Compound, Symmetry, Theory, Remark, Result
Cu₂ZnMn(AsO₄)₂, P2₁/m, r2SCAN+U, -, maximum local magnetic moment 4.22 Bohr magnetons; magnetisation μ_0M 0.00 T; energy of the lowest non-ferromagnetic order relative to the ferromagnetic state -3 meV per magnetic atom
FeCoGa, P3̄m1, r²SCAN, -, maximum local magnetic moment 2.96 Bohr magnetons; magnetisation μ_0M 1.27 T; absolute DOS spin polarization at E_F 21 %; energy of the lowest non-ferromagnetic order relative to the ferromagnetic state 51 meV per magnetic atom
NH₄CrCl₃, P2₁/c, r2SCAN+rVV10, -, maximum local magnetic moment 3.39 Bohr magnetons; magnetisation μ_0M 0.00 T; energy of the lowest non-ferromagnetic order relative to the ferromagnetic state -9 meV per magnetic atom
Mn₂VTe₅, Cc, r2SCAN+rVV10, the magnetic order is undecided, maximum local magnetic moment 4.37 Bohr magnetons; magnetisation μ_0M 0.17 T; absolute DOS spin polarization at E_F 23 %; energy of the lowest non-ferromagnetic order relative to the ferromagnetic state -65 meV per magnetic atom
MnAuNbS4, I222, r2SCAN+rVV10, -, maximum local magnetic moment 4.09 Bohr magnetons; magnetisation μ_0M 0.00 T; energy of the lowest non-ferromagnetic order relative to the ferromagnetic state -10 meV per magnetic atom
Fe2Se3, C2/m, r2SCAN+rVV10, -, maximum local magnetic moment 3.18 Bohr magnetons; magnetisation μ_0M 0.00 T; energy of the lowest non-ferromagnetic order relative to the ferromagnetic state -396.2 meV per magnetic atom
TmCrGe, Imma, r²SCAN, 4f moments left out, maximum local magnetic moment 2.74 Bohr magnetons; magnetisation μ_0M 0.00 T; absolute DOS spin polarization at E_F 0.00 %
NaSr₄Ru₃O₁₂, P2₁/c, r²SCAN, the magnetic order is undecided, maximum local magnetic moment 1.36 Bohr magnetons; magnetisation μ_0M 0.14 T; energy of the lowest non-ferromagnetic order relative to the ferromagnetic state -35 meV per magnetic atom